Ge₂Si (space group I4̄m2) (-1% biaxial strain parallel to (110)) was studied in PET-MAD-S 1.6 (machine-learned potential), where its volume equals 22 Å3/atom.

WVS₃Se (space group P3m1) was studied in PBE+D3(BJ), where its net magnetization equals 0.1 μ_B/atom.

Within PBE, TiTaCN (space group P3m1) (fixed TaMoCN cell) is found to have a mean nearest-neighbor separation of 2.210 Å and an average Ti-site bond length (6 nearest neighbors) of 2.198 Å.

Within PBEsol, Li₃Fe₃Se₄ (space group Cm) (-4.5% biaxial strain parallel to (001)) is found to have an electronic density of states near the Fermi level (within about 0.2 eV) of 0.812 states/eV per atom, a spin polarisation near the Fermi level of -4.41 %, a maximum site-projected spin moment of 2.676 μB, a strain energy Es of 18.39 meV per atom and an average in-plane normal stress (+ tensile, − compressive) of -3.604 GPa.

MgTe₂ (magnesium ditelluride) (space group P6₃/mmc) was studied in r2SCAN, where its electronic density of states near the Fermi level (within about 0.2 eV) equals 0.143 states/eV per atom.

MnSrAs₂O₇ (space group P1̄) was studied in r2SCAN, where its net magnetization equals 0.0 μ_B/atom.

Experimentally, unstrained PbS (cubic, Fm-3m) has a Poisson's ratio of 0.27 (polycrystal, 293 K). PbS (space group Fm-3m) (on the lattice of PbSe) was studied in rev-vdW-DF2, where its ν_VRH equals 0.206.

BAl₂N₃ (space group P3m1) (external pressure of 9 GPa) was studied in PBEsol, where its calculated direct gap Eg,dir equals 3.924 eV.